When ordered RbLiTe0.5Se0.5 (space group Imma) (+1% [001] uniaxial strain) is calculated with HSE06, the calculated bandgap energy is 3.0 eV. When MgZn5SSe5 (space group Cm) is calculated with evGW@r²SCAN, the calculated bandgap energy is 2.6 eV. We ran MS-B86bl on In4RhCu (space group I422) and found that its calculated bandgap energy is 0.0 eV. When ordered Ca2CdSb0.5As0.5Bi (space group Cm) (fixed Ca4Zn2SbAsBi2 cell) is calculated with LDA (remark: doubtful: the gap is so narrow that the bands may be crossed or inverted), the calculated bandgap energy is 0.1 eV. When ordered In0.2Ga0.8As (space group I-4m2) is calculated with r2SCAN, the calculated bandgap energy is 0.6 eV. In the lab, In0.2Ga0.8As (alloy, F-43m) shows a band gap of 1.13 eV (film, 300 K, direct; epitaxial single crystal on (100) GaAs, n = 1e17-1e18 cm-3, electroreflectance). We ran LC-ωPBE on zirconium molybdate (space group C2/c) (-0.75% [001] uniaxial strain) and found that its calculated bandgap energy is 9.8 eV. We ran rSCAN on Sn2Pb3Se2Te3 (space group R3m) and found that its calculated bandgap energy is 0.5 eV. When titanium (space group P6/mmm) (-0.75% [0001] uniaxial strain) is calculated with LDA, the calculated bandgap energy is 0.0 eV. As measured, unstrained Ti (P63/mmc) has a band gap of 0 eV (a metal, no gap).